Computed values

Calculations on a freestanding 2.94 nm (100) film of platinum (Pt) (Fm-3m, cubic) (15 atomic layers thick, [001] transport direction, T = 300 K) with r2SCAN on rescaled PBEsol geometries (remark: not checked against measurements) yield a ballistic conductance divided by width (Gb/W) of 62.9 G₀/nm, an area-normalized ballistic conductance of 1.65 ×10¹⁵ S/m², a ratio of ballistic conductance per cross-sectional area to that of the bulk of 0.797 and an electrical conductivity normalized to the bulk value for the same constant relaxation time of 0.626.

With PBEsol on rescaled r2SCAN geometries, we obtain for a freestanding 1.7 nm (001) film of titanium disilicide (TiSi2) (Fddd, orthorhombic) (a < b < c setting, 8 atomic layers thick, ordered O adlayer on the top surface at 5.1 atoms/nm², T = 300 K, transport along [100]) (remark: not checked against measurements) a ballistic conductance divided by width (Gb/W) of 11.1 G₀/nm, an area-normalized ballistic conductance of 0.504 ×10¹⁵ S/m², a ratio of ballistic conductance per cross-sectional area to that of the bulk of 0.750, an electrical conductivity normalized to the bulk value for the same constant relaxation time of 0.499 and a ballistic conductance relative to the clean film along the same crystal direction of 0.977.

With PBEsol on rescaled r2SCAN geometries, we obtain for a free-standing 0.47 nm thick (110) film of Ta (Im-3m) (2 atomic layers, 300 K, current along [1-1-1]) (remark: not checked against measurements) a ballistic conductance per width G/W at -0.2 eV relative to the Fermi level of 10.2 G₀/nm, a ballistic conductance per width G/W at -0.1 eV relative to the Fermi level of 10.5 G₀/nm, a ballistic conductance per width G/W at +0.1 eV relative to the Fermi level of 10.3 G₀/nm and a ballistic conductance per width G/W at +0.2 eV relative to the Fermi level of 9.78 G₀/nm.

With PBEsol on rescaled r2SCAN geometries, we obtain for a freestanding 2.95 nm (110) film of ruthenium aluminide (RuAl) (Pm-3m, cubic) (14 atomic layers thick, top surface covered by an ordered oxygen overlayer at 7.9 atoms nm⁻², T = 300 K, current ∥ [1-10]) (remark: not checked against measurements; functionals differ widely on its moments) a ballistic conductance per width G/W at -0.2 eV relative to the Fermi level of 35.0 G₀/nm, a ballistic conductance per width G/W at -0.1 eV relative to the Fermi level of 33.2 G₀/nm, a ballistic conductance per width G/W at +0.1 eV relative to the Fermi level of 29.7 G₀/nm and a ballistic conductance per width G/W at +0.2 eV relative to the Fermi level of 26.7 G₀/nm.

Calculations on a free-standing 0.41 nm thick (110) film of Ir (Fm-3m) (3 atomic layers, 300 K, current along [1-10]) with DFT-r2SCAN (remark: not checked against measurements) yield a ballistic conductance per width G/W at -0.2 eV relative to the Fermi level of 8.47 G₀/nm, a ballistic conductance per width G/W at -0.1 eV relative to the Fermi level of 7.67 G₀/nm, a ballistic conductance per width G/W at +0.1 eV relative to the Fermi level of 11.7 G₀/nm and a ballistic conductance per width G/W at +0.2 eV relative to the Fermi level of 11.9 G₀/nm.

With PBEsol on rescaled r2SCAN geometries, we obtain for a freestanding 0.23 nm (10-10) film of ruthenium (Ru) (P6_3/mmc, hexagonal) (2 atomic planes, top and bottom Ru-terminated and truncated 0.78 Å above the next plane, [0001] transport at 300 K) (remark: not checked against measurements; the relaxation wasn't fully converged) a ballistic conductance divided by width (Gb/W) of 6.07 G₀/nm, an area-normalized ballistic conductance of 2.02 ×10¹⁵ S/m², a ratio of ballistic conductance per cross-sectional area to that of the bulk of 1.19, an electrical conductivity normalized to the bulk value for the same constant relaxation time of 0.659 and a ratio of majority-spin to total ballistic conductance of 49 %.

Calculations on a freestanding 1.86 nm (111) film of copper (Cu) (Fm-3m, cubic) (9 atomic layers thick, [1-21] transport direction, T = 300 K) with DFT-r2SCAN (remark: not checked against measurements) yield a ballistic conductance divided by width (Gb/W) of 26.4 G₀/nm, an area-normalized ballistic conductance of 1.10 ×10¹⁵ S/m², a ratio of ballistic conductance per cross-sectional area to that of the bulk of 0.976 and an electrical conductivity normalized to the bulk value for the same constant relaxation time of 0.949.

Calculations on a freestanding 1.24 nm (111) film of nickel disilicide (NiSi2) (Fm-3m, cubic) (conduction along [1-21] at 300 K, slab of 12 atomic layers cleaved to leave Si 0.78 Å above the underlying Ni plane on each face, ordered array of 8 Cl adatoms per nm² on the upper face) with RPBE on rescaled r2SCAN geometries (remark: not checked against measurements) yield a ballistic conductance per width G/W at -0.2 eV relative to the Fermi level of 8.29 G₀/nm, a ballistic conductance per width G/W at -0.1 eV relative to the Fermi level of 7.57 G₀/nm, a ballistic conductance per width G/W at +0.1 eV relative to the Fermi level of 8.43 G₀/nm and a ballistic conductance per width G/W at +0.2 eV relative to the Fermi level of 8.80 G₀/nm.

With PBEsol + non-self-consistent spin-orbit coupling on rescaled r2SCAN geometries, we obtain for a freestanding 0.84 nm (100) film of platinum silicide (PtSi) (Pnma, orthorhombic) (12 atomic layers thick, terminated on each side by Si 0.96 Å above the next Pt plane before relaxation, current in the [010] direction at 300 K) (remark: not checked against measurements) a ballistic conductance divided by width (Gb/W) of 5.71 G₀/nm, an area-normalized ballistic conductance of 0.527 ×10¹⁵ S/m², a ratio of ballistic conductance per cross-sectional area to that of the bulk of 1.30 and an electrical conductivity normalized to the bulk value for the same constant relaxation time of 1.29.

With PBEsol + non-self-consistent spin-orbit coupling on rescaled r2SCAN geometries, we obtain for a freestanding 0.88 nm (111) film of rhodium metal (Rh) (Fm-3m, cubic) (4 atomic layers thick, [10-1] transport direction, T = 300 K) (remark: not checked against measurements) a ballistic conductance divided by width (Gb/W) of 21.2 G₀/nm, an area-normalized ballistic conductance of 1.89 ×10¹⁵ S/m², a ratio of ballistic conductance per cross-sectional area to that of the bulk of 0.826 and an electrical conductivity normalized to the bulk value for the same constant relaxation time of 0.671.

With RPBE on rescaled r2SCAN geometries, we obtain for a freestanding 1.21 nm (110) film of nickel monoaluminide (NiAl) (Pm-3m, cubic) (6 atomic layers thick, top surface covered by an ordered hydrogen overlayer at 8.6 atoms nm⁻², T = 300 K, current ∥ [001]) (remark: not checked against measurements) a ballistic conductance per width G/W at -0.2 eV relative to the Fermi level of 13.0 G₀/nm, a ballistic conductance per width G/W at -0.1 eV relative to the Fermi level of 12.1 G₀/nm, a ballistic conductance per width G/W at +0.1 eV relative to the Fermi level of 11.5 G₀/nm and a ballistic conductance per width G/W at +0.2 eV relative to the Fermi level of 11.3 G₀/nm.

Calculations on a free-standing 3.07 nm thick (111) film of Al3Sc (Pm-3m) (13 atomic layers, 300 K, current along [10-1]) with PBEsol on rescaled r2SCAN geometries (remark: not checked against measurements) yield a ballistic conductance divided by width (Gb/W) of 15.0 G₀/nm, an area-normalized ballistic conductance of 0.381 ×10¹⁵ S/m², a ratio of ballistic conductance per cross-sectional area to that of the bulk of 0.662 and an electrical conductivity normalized to the bulk value for the same constant relaxation time of 0.459.

With DFT-r2SCAN, we obtain for a freestanding 1.11 nm (0001) film of molybdenum phosphide (MoP) (P-6m2, hexagonal) (7 atomic layers thick, Mo-terminated top and bottom, top side covered with 5.5 ordered F adatoms per nm², current in the [1-100] direction at 300 K) (remark: not checked against measurements; magnetic here, unlike the bulk, perhaps spuriously; functionals differ widely on its moments) a ballistic conductance per width G/W at -0.2 eV relative to the Fermi level of 9.36 G₀/nm, a ballistic conductance per width G/W at -0.1 eV relative to the Fermi level of 8.82 G₀/nm, a ballistic conductance per width G/W at +0.1 eV relative to the Fermi level of 7.20 G₀/nm and a ballistic conductance per width G/W at +0.2 eV relative to the Fermi level of 7.63 G₀/nm.

Calculations on a freestanding 0.47 nm (111) film of silver (Ag) (Fm-3m, cubic) (2 atomic layers thick, [1-21] transport direction, T = 300 K) with RPBE on rescaled r2SCAN geometries (remark: not checked against measurements) yield a ballistic conductance per width G/W at -0.2 eV relative to the Fermi level of 5.28 G₀/nm, a ballistic conductance per width G/W at -0.1 eV relative to the Fermi level of 5.46 G₀/nm, a ballistic conductance per width G/W at +0.1 eV relative to the Fermi level of 5.64 G₀/nm and a ballistic conductance per width G/W at +0.2 eV relative to the Fermi level of 5.57 G₀/nm.

With PBEsol on rescaled r2SCAN geometries, we obtain for a freestanding 1.91 nm (110) film of AlIr (Pm-3m, cubic) (9 atomic layers thick, [1-10] transport direction, T = 300 K) (remark: not checked against measurements) a ballistic conductance per width G/W at -0.2 eV relative to the Fermi level of 7.26 G₀/nm, a ballistic conductance per width G/W at -0.1 eV relative to the Fermi level of 7.10 G₀/nm, a ballistic conductance per width G/W at +0.1 eV relative to the Fermi level of 7.18 G₀/nm and a ballistic conductance per width G/W at +0.2 eV relative to the Fermi level of 7.62 G₀/nm.

Calculations on a freestanding 0.77 nm (100) film of nickel monosilicide (NiSi) (Pnma, orthorhombic) (conduction along [010] at 300 K, slab of 12 atomic layers cleaved to leave Si 0.87 Å above the underlying Ni plane on each face, ordered array of 5.4 H adatoms per nm² on the upper face) with PBEsol on rescaled r2SCAN geometries (remark: not checked against measurements) yield a ballistic conductance divided by width (Gb/W) of 6.48 G₀/nm, an area-normalized ballistic conductance of 0.656 ×10¹⁵ S/m², a ratio of ballistic conductance per cross-sectional area to that of the bulk of 1.14, an electrical conductivity normalized to the bulk value for the same constant relaxation time of 0.617 and a ballistic conductance relative to the clean film along the same crystal direction of 0.993.

Calculations on a freestanding 0.65 nm (11-20) film of palladium silicide (Pd2Si) (P-62m, hexagonal) (thickness: 10 atomic layers, non-equivalent faces, top termination: Pd, cut 0.44 Å above the next Pd layer, T = 300 K, J ∥ [0001]) with RPBE on rescaled r2SCAN geometries (remark: not checked against measurements) yield a ballistic conductance divided by width (Gb/W) of 4.66 G₀/nm, an area-normalized ballistic conductance of 0.550 ×10¹⁵ S/m², a ratio of ballistic conductance per cross-sectional area to that of the bulk of 1.16 and an electrical conductivity normalized to the bulk value for the same constant relaxation time of 0.821.

With RPBE on rescaled PBEsol geometries, we obtain for a freestanding 0.4 nm (0001) film of cobalt (Co) (P6_3/mmc, hexagonal) (2 atomic layers thick, [1-100] transport direction, T = 300 K) (remark: not checked against measurements) a ballistic conductance per width G/W at -0.2 eV relative to the Fermi level of 6.29 G₀/nm, a ballistic conductance per width G/W at -0.1 eV relative to the Fermi level of 6.72 G₀/nm, a ballistic conductance per width G/W at +0.1 eV relative to the Fermi level of 6.04 G₀/nm and a ballistic conductance per width G/W at +0.2 eV relative to the Fermi level of 5.76 G₀/nm.

Calculations on a freestanding 0.99 nm (110) film of copper dialuminide (CuAl2) (I4/mcm, tetragonal) (9 atomic planes, both surfaces truncated at the Al plane 1.35 Å above the next Al plane, current in the [001] direction at 300 K) with DFT-r2SCAN (remark: not checked against measurements) yield a ballistic conductance divided by width (Gb/W) of 11.6 G₀/nm, an area-normalized ballistic conductance of 0.912 ×10¹⁵ S/m², a ratio of ballistic conductance per cross-sectional area to that of the bulk of 0.818 and an electrical conductivity normalized to the bulk value for the same constant relaxation time of 0.615.

With DFT-r2SCAN, we obtain for a freestanding 0.62 nm (110) film of ruthenium monosilicide (RuSi) (Pm-3m, cubic) (3 atomic layers thick, [001] transport direction, T = 300 K) (remark: not checked against measurements) a ballistic conductance per width G/W at -0.2 eV relative to the Fermi level of 7.82 G₀/nm, a ballistic conductance per width G/W at -0.1 eV relative to the Fermi level of 7.48 G₀/nm, a ballistic conductance per width G/W at +0.1 eV relative to the Fermi level of 7.89 G₀/nm and a ballistic conductance per width G/W at +0.2 eV relative to the Fermi level of 7.62 G₀/nm.

With PBEsol + non-self-consistent spin-orbit coupling on rescaled r2SCAN geometries, we obtain for a freestanding 0.23 nm (100) film of zirconium nitride (ZrN) (Fm-3m, cubic) (1 atom thick, at 300 K, current in the [001] direction) (remark: not checked against measurements; a slightly lower magnetic state may exist) a ballistic conductance divided by width (Gb/W) of 4.53 G₀/nm, an area-normalized ballistic conductance of 1.54 ×10¹⁵ S/m², a ratio of ballistic conductance per cross-sectional area to that of the bulk of 1.46 and an electrical conductivity normalized to the bulk value for the same constant relaxation time of 0.774.

Calculations on a freestanding 1.86 nm (100) film of gold (Au) (Fm-3m, cubic) (9 atomic layers thick, [011] transport direction, T = 300 K) with DFT-r2SCAN (remark: not checked against measurements) yield a ballistic conductance divided by width (Gb/W) of 20.6 G₀/nm, an area-normalized ballistic conductance of 0.859 ×10¹⁵ S/m², a ratio of ballistic conductance per cross-sectional area to that of the bulk of 0.952 and an electrical conductivity normalized to the bulk value for the same constant relaxation time of 0.893.

Calculations on a freestanding 0.64 nm (100) film of titanium nitride (TiN) (Fm-3m, cubic) (3 atomic layers thick, top surface covered by an ordered chlorine overlayer at 5.6 atoms nm⁻², T = 300 K, current ∥ [001]) with DFT-r2SCAN (remark: not checked against measurements) yield a ballistic conductance per width G/W at -0.2 eV relative to the Fermi level of 6.80 G₀/nm, a ballistic conductance per width G/W at -0.1 eV relative to the Fermi level of 6.76 G₀/nm, a ballistic conductance per width G/W at +0.1 eV relative to the Fermi level of 6.93 G₀/nm and a ballistic conductance per width G/W at +0.2 eV relative to the Fermi level of 7.83 G₀/nm.

Calculations on a freestanding 0.54 nm (111) film of rhodium silicide (RhSi) (P2_13, cubic) (thickness: 8 atomic layers, surfaces: nonequivalent, top termination: Rh, cut 0.81 Å above the next Si layer, temperature: 300 K, current direction: [1-21]) with PBEsol on rescaled r2SCAN geometries (remark: not checked against measurements) yield a ballistic conductance per width G/W at -0.2 eV relative to the Fermi level of 1.88 G₀/nm, a ballistic conductance per width G/W at -0.1 eV relative to the Fermi level of 2.40 G₀/nm, a ballistic conductance per width G/W at +0.1 eV relative to the Fermi level of 2.25 G₀/nm and a ballistic conductance per width G/W at +0.2 eV relative to the Fermi level of 1.87 G₀/nm.

Calculations on a free-standing 1.12 nm thick (111) film of RhAl (Pm-3m) (13 atomic layers, both faces Al-terminated, 300 K, current along [10-1]) with PBEsol + non-self-consistent spin-orbit coupling on rescaled r2SCAN geometries (remark: not checked against measurements) yield a ballistic conductance divided by width (Gb/W) of 8.25 G₀/nm, an area-normalized ballistic conductance of 0.573 ×10¹⁵ S/m², a ratio of ballistic conductance per cross-sectional area to that of the bulk of 1.36 and an electrical conductivity normalized to the bulk value for the same constant relaxation time of 0.923.

Calculations on a freestanding 1.17 nm (100) film of niobium phosphide (NbP) (I4_1md, tetragonal) (7 atomic layers thick, [001] transport direction, T = 300 K) with DFT-r2SCAN (remark: not checked against measurements; magnetic here, unlike the bulk, perhaps spuriously; functionals differ widely on its moments) yield a ballistic conductance per width G/W at -0.2 eV relative to the Fermi level of 2.26 G₀/nm, a ballistic conductance per width G/W at -0.1 eV relative to the Fermi level of 2.75 G₀/nm, a ballistic conductance per width G/W at +0.1 eV relative to the Fermi level of 1.17 G₀/nm and a ballistic conductance per width G/W at +0.2 eV relative to the Fermi level of 1.22 G₀/nm.

With RPBE on rescaled r2SCAN geometries, we obtain for a free-standing 0.68 nm thick (110) film of WSi2 (I4/mmm) (3 atomic layers, 300 K, current along [1-1-1]) (remark: not checked against measurements) a ballistic conductance divided by width (Gb/W) of 7.31 G₀/nm, an area-normalized ballistic conductance of 0.823 ×10¹⁵ S/m², a ratio of ballistic conductance per cross-sectional area to that of the bulk of 5.16 and an electrical conductivity normalized to the bulk value for the same constant relaxation time of 2.59.

With RPBE on rescaled r2SCAN geometries, we obtain for a freestanding 1.77 nm (001) film of niobium arsenide (NbAs) (I4_1md, tetragonal) (asymmetric slab of 12 atomic layers, ordered O adlayer (8.3 atoms/nm²) on the Nb-terminated top surface, 300 K, transport along the higher-conductivity in-plane <100> direction) (remark: not checked against measurements) a ballistic conductance per width G/W at -0.2 eV relative to the Fermi level of 6.98 G₀/nm, a ballistic conductance per width G/W at -0.1 eV relative to the Fermi level of 6.43 G₀/nm, a ballistic conductance per width G/W at +0.1 eV relative to the Fermi level of 4.95 G₀/nm and a ballistic conductance per width G/W at +0.2 eV relative to the Fermi level of 5.24 G₀/nm.

With PBEsol + non-self-consistent spin-orbit coupling on rescaled r2SCAN geometries, we obtain for a freestanding 0.67 nm (110) film of tungsten (W) (Im-3m, cubic) (3 atomic layers thick, top surface covered by an ordered nitrogen overlayer at 7 atoms nm⁻², T = 300 K, current ∥ [1-1-1]) (remark: not checked against measurements) a ballistic conductance divided by width (Gb/W) of 7.55 G₀/nm, an area-normalized ballistic conductance of 0.874 ×10¹⁵ S/m², a ratio of ballistic conductance per cross-sectional area to that of the bulk of 1.01, an electrical conductivity normalized to the bulk value for the same constant relaxation time of 0.613 and a ballistic conductance relative to the clean film along the same crystal direction of 0.639.

With PBEsol + non-self-consistent spin-orbit coupling on rescaled r2SCAN geometries, we obtain for a freestanding 1.13 nm (110) film of molybdenum disilicide (MoSi2) (I4/mmm, tetragonal) (5 atomic layers thick, [1-1-1] transport direction, T = 300 K) (remark: not checked against measurements) a ballistic conductance per width G/W at -0.2 eV relative to the Fermi level of 5.77 G₀/nm, a ballistic conductance per width G/W at -0.1 eV relative to the Fermi level of 5.38 G₀/nm, a ballistic conductance per width G/W at +0.1 eV relative to the Fermi level of 5.76 G₀/nm and a ballistic conductance per width G/W at +0.2 eV relative to the Fermi level of 6.31 G₀/nm.

Calculations on a freestanding 1.84 nm (111) film of aluminum (Al) (Fm-3m, cubic) (8 atomic layers thick, [10-1] transport direction, T = 300 K) with PBEsol on rescaled r2SCAN geometries (remark: not checked against measurements) yield a ballistic conductance divided by width (Gb/W) of 29.4 G₀/nm, an area-normalized ballistic conductance of 1.23 ×10¹⁵ S/m², a ratio of ballistic conductance per cross-sectional area to that of the bulk of 0.842 and an electrical conductivity normalized to the bulk value for the same constant relaxation time of 0.692.

With RPBE on rescaled r2SCAN geometries, we obtain for a free-standing 0.72 nm thick (0001) film of TaN (P-6m2) (5 atomic layers, both faces Ta-terminated, with 6.7 O atoms/nm² adsorbed in an ordered layer on the top face, 300 K, current along [1-100]) (remark: not checked against measurements; a slightly lower magnetic state may exist) a ballistic conductance divided by width (Gb/W) of 7.31 G₀/nm, an area-normalized ballistic conductance of 0.778 ×10¹⁵ S/m², a ratio of ballistic conductance per cross-sectional area to that of the bulk of 18.8 and an electrical conductivity normalized to the bulk value for the same constant relaxation time of 16.8.